Simulation summary

HSE06-D3(BJ)//r2SCAN+rVV10 run on low-cristobalite SiO2(101) with 4.9 single silanol groups per square nanometre, reaction O-AlMe(OiPr)* + H2O + H2O → O-Al(OH)(OiPr)* + CH4 + H2O (co-reactant's ligand exchange; following O-H* + AlMe2(OiPr) → O-AlMe(OiPr)* + CH4; the grafted Al is bonded to one O and one OH of the surface), 1.63 nm² cell (remark: not checked against measurements) finished: co-adsorption energy of both molecules before reaction (negative if bound) = -1.56 eV, reaction energy (from the separated reactants to the separated products) = -1.30 eV, reaction energy (from the separated reactants to the separated products, at the best site found) = -1.39 eV, reaction energy (from the separated reactants to the adsorbed products, before desorption) = -2.05 eV, desorption energy of both gaseous products = 0.75 eV